| Formula | System | Method | Remark | Result |
|---|---|---|---|---|
| Ga2O3 (amorphous) | reaction Ga-O + NH3 → Ga-NH2 + H-O of one molecule with one Ga-O bond, for one representative 1.88 Å Ga–O bond, attacked Ga coordinated by 4 O, leaving O by 3 Ga, at 123° and 136° to the breaking bond | transition-state theory on r²SCAN+rVV10 | not checked against measurements; a learned potential made the glass; other bonds change too; the search is unsure in glasses with a metal; includes the molecule's move from another atom, where it may react more easily; the attacked bond doesn't fully break; no tunnelling or back reaction | log10 of the rate constant in s⁻¹ (once the molecule is beside the bond, 400 °C) 3.0; log10 of the rate constant in s⁻¹ (once the molecule is beside the bond, 900 °C) 7.5 |
| inward diffusion of S at the Al/Co-terminated CoAl(110) surface | 1.5 S atoms/nm², from its most stable site on the surface to that 2.15 to 4.3 Å deep | BEEF-vdW + harmonic transition-state theory on rescaled rev-vdW-DF2 geometries and vibrations | not checked against measurements; the saddle leads to a state with a displaced host atom | log10 of the rate constant in s⁻¹ (200 °C) -70.8; log10 of the rate constant in s⁻¹ (300 °C) -56.3; log10 of the rate constant in s⁻¹ (400 °C) -46.2 |
| amorphous GeSe2 | reaction Ge-Se + HF → Ge-F + H-Se of one molecule with one Ge-Se bond, at one 2.44 Å bond picked for a low transition state, with the attacked Ge bonded to 2 Se, and the leaving Se to 2 Ge at an angle of 94° to the bond | transition-state theory on r²SCAN+rVV10 | not checked against measurements; a learned potential made the glass; may be several orders of magnitude too high; the attacked bond doesn't fully break; no tunnelling or back reaction | log10 of the rate constant in s⁻¹ (once the molecule is beside the bond, 25 °C) 0.5; log10 of the rate per bond in s⁻¹ (in equilibrium with the gas at 1 bar, 25 °C) 0.2 |
| outward diffusion of O at the Ru(10-11) surface | the most weakly bound atom of an adsorbed layer of 4.5 O atoms/nm² (3 per cell), with the others left on the surface, from its most stable site up to 2.15 Å deep to that on the surface | BEEF-vdW + harmonic transition-state theory on rescaled rev-vdW-DF2 geometries and vibrations | not checked against measurements | log10 of the rate constant in s⁻¹ (200 °C) 10.1; log10 of the rate constant in s⁻¹ (300 °C) 10.7; log10 of the rate constant in s⁻¹ (400 °C) 11.0 |
| outward N diffusion at IrAl(110) (Al/Ir termination) | N_sub → N_ads between lowest-energy sites, starting depth ≤ 2.15 Å, weakest-bound of 3 adatoms per cell (5.9 nm⁻²), the rest coadsorbed | r²SCAN+rVV10 + harmonic transition-state theory on rescaled rev-vdW-DF2 geometries and vibrations | not checked against measurements; the layer reconstructs the surface, and other reconstructions may be lower; a lower route may have been missed; the saddle leads to a state with another adatom moved | log10 of the rate constant in s⁻¹ (200 °C) 3.4; log10 of the rate constant in s⁻¹ (300 °C) 5.1; log10 of the rate constant in s⁻¹ (400 °C) 6.3 |
| outward diffusion of S at the Si-terminated hexagonal MoSi2(10-11) surface | 1.4 S atoms/nm², from its most stable site up to 2.15 Å deep to that on the surface | BEEF-vdW + harmonic transition-state theory on rescaled rev-vdW-DF2 geometries and vibrations | not checked against measurements; a host atom moved far off its site; metastable, as a structure with a displaced host atom lies over 1 eV lower; a lower minimum on the inner side makes the barrier from there higher; the saddle leads to a state with a displaced host atom | log10 of the rate constant in s⁻¹ (200 °C) 12.3; log10 of the rate constant in s⁻¹ (300 °C) 12.4; log10 of the rate constant in s⁻¹ (400 °C) 12.5 |
| F out-diffusion at the Rh(100) surface | 1.7 F per nm², outward diffusion, most stable site at 2.15–4.3 Å depth to most stable site on the surface | BEEF-vdW + harmonic transition-state theory on rescaled rev-vdW-DF2 geometries and vibrations | not checked against measurements; the saddle leads to a state with a displaced host atom | log10 of the rate constant in s⁻¹ (200 °C) 13.0; log10 of the rate constant in s⁻¹ (300 °C) 13.0; log10 of the rate constant in s⁻¹ (400 °C) 13.0 |
| outward diffusion of S at the ferromagnetic Ni(100) surface | 1.8 S atoms/nm², from its most stable site 2.15 to 4.3 Å deep to that on the surface | r²SCAN+rVV10 + harmonic transition-state theory on rescaled rev-vdW-DF2 geometries and vibrations | not checked against measurements; a host atom moved far off its site; rough, as the saddle is mainly a motion of other atoms; the saddle leads to a state with a displaced host atom; almost no barrier, so only a formal rate | log10 of the rate constant in s⁻¹ (200 °C) 13.0; log10 of the rate constant in s⁻¹ (300 °C) 13.0; log10 of the rate constant in s⁻¹ (400 °C) 13.0 |
| O in-diffusion at the N-terminated ε-TaN(10-11) surface | 4.8 O/nm² (4/cell), weakest-bound adatom, surface → subsurface (≤ 2.15 Å deep), most stable site of each, rest on the surface | r²SCAN+rVV10 + harmonic transition-state theory on rescaled rev-vdW-DF2 geometries and vibrations | not checked against measurements; the saddle leads to a state with a displaced host atom; the saddle leads to a state with another adatom moved | log10 of the rate constant in s⁻¹ (200 °C) -22.4; log10 of the rate constant in s⁻¹ (300 °C) -16.2; log10 of the rate constant in s⁻¹ (400 °C) -11.9 |
| TiSi2O6 (amorphous) | reaction Ti-O + NH3 → Ti-NH2 + H-O of one molecule with one Ti-O bond, at one 2.18 Å bond selected for low product energy, attacked Ti coordinated by 6 O, leaving O by 3 Ti, Ti–O–Ti angles of 92° and 98° to the breaking bond | transition-state theory on r²SCAN+rVV10 | not checked against measurements; a learned potential made the glass; other bonds change too; the search is unsure in glasses with a metal; includes the molecule's move from another atom, where it may react more easily; no tunnelling or back reaction | log10 of the rate constant in s⁻¹ (once the molecule is beside the bond, 400 °C) 5.0; log10 of the rate constant in s⁻¹ (once the molecule is beside the bond, 900 °C) 8.3 |
| outward P diffusion at stepped Ir(211) | θ_P = 1.4 nm⁻², IS: lowest subsurface minimum at depth ≤ 2.15 Å, FS: lowest on-surface minimum | r²SCAN+rVV10 + harmonic transition-state theory on rescaled rev-vdW-DF2 geometries and vibrations | not checked against measurements; a host atom moved far off its site; metastable, as a structure with a displaced host atom lies lower; the saddle leads to a state with a displaced host atom | log10 of the rate constant in s⁻¹ (200 °C) 10.9; log10 of the rate constant in s⁻¹ (300 °C) 11.3; log10 of the rate constant in s⁻¹ (400 °C) 11.5 |
| As2Se3 (amorphous) | reaction As-Se + HF → As-F + H-Se of one molecule with one As-Se bond, one bond chosen as representative, 2.4 Å long, coordination 3 Se at the attacked As and 2 As at the leaving Se, angle at that Se 106° | transition-state theory on r²SCAN+rVV10 | not checked against measurements; a learned potential made the glass; may be several orders of magnitude too high; the highest of 2 saddles; a higher saddle may lie on the way; no tunnelling or back reaction | log10 of the rate constant in s⁻¹ (once the molecule is beside the bond, 25 °C) -8.1; log10 of the rate per bond in s⁻¹ (in equilibrium with the gas at 1 bar, 25 °C) -9.4 |